Calculated properties

Si_B–H_ad complex in free-standing monolayer h-BN by r²SCAN+rVV10 → most stable charge state for EF at midgap 0.00 e
1T-HfSe₂ (monolayer, free-standing), defect: Pd adatom by dielectric-dependent range-separated hybrid r²SCAN → most stable charge state for EF at midgap 0.00 e, unique stable charge state 0.00 e
OH on Sb's site in free-standing monolayer antimonene (buckled honeycomb) by rev-vdW-DF2 → most stable charge state for EF at midgap 0.00 e
WSe₂ (2H, freestanding monolayer, 2% biaxial compression) with P in place of one Se atom by HSE → most stable charge state for EF at midgap -1 e, most positive thermodynamically stable charge 0.00 e, stable charge state, min. -1 e
Nb on W's site beside P on S's site in free-standing monolayer 2H-WS₂ by dielectric-dependent range-separated hybrid r²SCAN (remark: a charge is only barely stable) → most stable charge state for EF at midgap -1 e, most positive thermodynamically stable charge 1 e, stable charge state, min. -2 e
free-standing 1T-SnS₂ monolayer with one Sn atom replaced by vanadium by HSE → most stable charge state for EF at midgap -1 e, most positive thermodynamically stable charge 1 e, stable charge state, min. -1 e
extra Al atom on the surface of free-standing puckered monolayer GeS by r²SCAN+rVV10 → most stable charge state for EF at midgap 1 e